Simulation summary

monoclinic CsLiH$_{4}$SO$_{5}$ [Cm, no. 8], (001) plane strained biaxially by +3%, remaining dimensions unchanged by HSE06@PBE => calculated direct band gap 5.825 eV
monoclinic AgCuAl$_{3}$ [Cm, no. 8], uniaxial strain ∥ [100]: +2.4%, transverse dimensions constant by DFT (LDA) => density of electronic states g(E) within roughly 0.2 eV on either side of the Fermi level 0.323 states/eV per atom, strain energy 4.446 meV per atom, applied uniaxial stress (σ > 0 for tension) 3.728 GPa
monoclinic SnHgSeTe [Pm, no. 6], -1.6% (100) biaxial strain by rVV10 => lattice parameter along the a axis 4.418 Å, unit-cell parameter b 4.261 Å, unit-cell parameter c 12.33 Å, calculated density 7.525 g cm⁻³, average nearest-neighbor distance ⟨d$_{NN}$⟩ 2.949 Å, shortest Te–neighbor distance in the first coordination shell 3.013 Å
In5P3Sb2 [Cm], +3.6% biaxial strain in the (001) plane by r2SCAN+rVV10 => calculated VBM–CBM gap 0.1 eV
monoclinic Pd$_{3}$Co$_{3}$Si$_{2}$Ge [Pm, no. 6], +6.75% [001]/[010] shear strain by optB88-vdW => density of electronic states g(E) within roughly 0.2 eV on either side of the Fermi level 0.800 states/eV per atom, spin polarization ratio near the Fermi energy -42.49 %, maximum spin magnetic moment on a single atom 0.984 μ_B
rhombohedral VMoC$_{2}$ [R$\bar{3}$m, no. 166] by SevenNet-l3i5 (machine-learned potential) => ΔE$_{f}$ -0.2 eV per atom
monoclinic ordered In$_{0.5}$Ga$_{0.5}$AlO$_{3}$ [Cm, no. 8], +1% uniaxial deformation along [100] by DFT-PBE => lattice parameter along the a axis 11.57 Å, unit-cell parameter b 3.146 Å, unit-cell parameter c 6.807 Å, calculated density 4.778 g cm⁻³, average nearest-neighbor distance ⟨d$_{NN}$⟩ 1.850 Å, shortest O–neighbor distance in the first coordination shell 1.749 Å
InGaN2 [I-42d] by GFN1-xTB (tight binding) => volume 15 A^3/atom
rhombohedral MgSnAs$_{2}$ [R3m, no. 160], -1.5% uniaxial deformation along [11$\bar{2}$0] by DFT-PBE => strain energy 1.096 meV per atom, applied uniaxial stress (σ > 0 for tension) -0.806 GPa
AlTa3 [R-3m] by DFT-PBEsol => volume 17 A^3/atom
orthorhombic Y$_{3}$BiO$_{4}$Se$_{2}$ [Amm2, no. 38], +1% (010) biaxial strain by DFT (r2SCAN) => strain energy 1.733 meV per atom, average in-plane stress (tensile positive) 1.709 GPa
tetragonal ordered Ba$_{0.5}$Ca$_{0.5}$PbO$_{3}$ [P4/mmm, no. 123], at the lattice parameters of BaCaHf$_{2}$O$_{6}$ by DFT-PBEsol => average nearest-neighbor distance ⟨d$_{NN}$⟩ 2.219 Å, avg. NN distance at the Pb site (6 neighbors) 2.055 Å
tetragonal ordered Hf$_{0.5}$Ti$_{0.5}$O$_{2}$ [I4$_{1}$md, no. 109], +1.5% (001) biaxial strain by DFT-PBE => average electron effective mass 1.41 m0
monoclinic ordered Ge$_{1.5}$Si$_{1.5}$N$_{4}$ [Cc, no. 9], +2% (001) biaxial strain by DFT-PBEsol => calculated direct band gap 2.789 eV
orthorhombic ordered InP$_{0.25}$Sb$_{0.75}$ [Pmm2, no. 25] by PET-OMAD-S (machine-learned potential) => lowest optical-branch frequency at the BZ center (negative for an imaginary mode) 36.68 cm⁻¹
rhombohedral K$_{3}$NaCrCl$_{6}$ [R$\bar{3}$m, no. 166] by DFT (r2SCAN) => ΔE$_{f}$ -1.9 eV per atom
NiBr$_{2}$, nanosheet, at the lattice parameters of NiCl$_{2}$ by DFT-PBEsol => maximum spin magnetic moment on a single atom 1.364 μ_B
monoclinic Ge$_{2}$N$_{2}$O [Cc, no. 9] by DFT-PBEsol => average electron effective mass 0.31 m0
rock-salt TaC [Fm-3m], -0.8% biaxial strain in the (001) plane by DFT-PBE => lowest optical-branch frequency at the BZ center (negative for an imaginary mode) 522.2 cm⁻¹
B2PN [P-4m2] by DFT (LDA) => direction-averaged hole mass m$_{h}$ (harmonic mean) 0.245 m0
HfSnSi2O8 [Immm] by GW (G0W0 from PBE) => calculated direct band gap 4.520 eV
orthorhombic NaLaZr$_{2}$O$_{6}$ [Imm2, no. 44], +3.6% (001) biaxial strain by HSE06@PBE => calculated VBM–CBM gap 5.4 eV
monoclinic ordered AlP$_{0.25}$Sb$_{0.5}$As$_{0.25}$ [Pm, no. 6] by rSCAN => calculated VBM–CBM gap 0.9 eV
orthorhombic Ga$_{3}$PAsSb [Imm2, no. 44] by revPBE+D3(BJ) => lowest optical-branch frequency at the BZ center (negative for an imaginary mode) 56.69 cm⁻¹
hexagonal ordered MoS$_{1.5}$Te$_{0.5}$ [P$\bar{6}$m2, no. 187], P3m1 ordering, 15% unlike pairs by DFT-PBE (remark: doubtful: it includes the strain energy of another functional's geometry) => ΔE$_{f}$ -0.7 eV per atom
cubic SnSi$_{2}$ [Fm$\bar{3}$m, no. 225] by DFT-PBEsol (remark: doubtful: it includes the strain energy of another functional's geometry) => ΔE$_{f}$ 0.7 eV per atom
rhombohedral BiRuFe$_{2}$O$_{6}$ [R3, no. 146], at 5 GPa by DFT (r2SCAN) (remark: not the ground state) => density of electronic states g(E) within roughly 0.2 eV on either side of the Fermi level 0.528 states/eV per atom, spin polarization ratio near the Fermi energy -68.23 %, maximum spin magnetic moment on a single atom 3.796 μ_B
tetragonal La$_{2}$FeAlO$_{6}$ [P4/mmm, no. 123] by PET-OMat-S (machine-learned potential) => incompressibility 128 GPa
tetragonal EuRh$_{8}$CoSi$_{2}$ [I4$_{1}$/amd, no. 141] by PBE+U => net spin moment 0.4 μB per atom
trigonal GeSi$_{3}$C$_{3}$Sn [P3m1, no. 156] by DFT-PBEsol => density of electronic states g(E) within roughly 0.2 eV on either side of the Fermi level 0.173 states/eV per atom
CoPtNi2 [Pmmm] by SevenNet-l3i5 (machine-learned potential) => incompressibility 229 GPa
orthorhombic HfVO$_{4}$ [Cmmm, no. 65], +2.25% uniaxial deformation along [001] by DFT-PBEsol => volume 11 A^3/atom